A (100) slab of Ta4W (space group I4/m) (slab thickness = 3.6 Å) was studied in HSE, where its E_vac − EF equals 4.06 eV.
Within HSE, a (110) slab of NbFe2In (space group Fm-3m) (slab thickness = 8.6 Å) (remark: doubtful: this k-mesh is coarse for a metal) is found to have an E_vac − EF of 4.58 eV.
The (100) surface of AgSnMnTe3 (space group P21/m) (15.1 Å film) was studied in HISS, where its E_vac − EF equals 5.00 eV.
A (10-11) slab of Ag4Sn2Se5 (space group R-3m) (slab thickness = 3.6 Å) was studied in GGA-PBEsol, where its E_vac − EF equals 5.37 eV.
A (010) slab of PtAg3 (space group C2/m) (slab thickness = 8.5 Å) was studied in DFT-LDA, where its E_vac − EF equals 4.76 eV.
A (10-10) slab of V3Mo2Cr4 (space group P-3m1) (slab thickness = 14.4 Å) was studied in r²SCAN, where its E_vac − EF equals 3.99 eV.
A (110) slab of CaAlSi (space group I4_1md) (slab thickness = 13.4 Å) was studied in DFT-LDA, where its E_vac − EF equals 3.82 eV.
Within GGA-PBEsol, a (100) slab of BeAg2SnSe4 (space group I-4) (slab thickness = 14.7 Å) (remark: doubtful: the k-mesh, or the interpolation on it, may be too coarse) is found to have an E_vac − EF of 5.27 eV.
Within OFR2, a (001) slab of YCo4Sn6 (space group I-42m) (slab thickness = 9.3 Å) is found to have an E_vac − EF of 4.60 eV.
Within DFT-LDA, the (010) surface of Ag5SnSe6 (space group C2/m) (17.3 Å film) is found to have an E_vac − EF of 5.22 eV.
Within r2SCAN+D3(BJ)-ATM, the (110) surface of AgCu4Zn5 (space group P4/mmm) (6.0 Å film) is found to have an E_vac − EF of 4.57 eV.
The (100) surface of Ni2AuCu (space group I-4m2) (5.5 Å film) was studied in HSE (remark: doubtful), where its E_vac − EF equals 4.28 eV.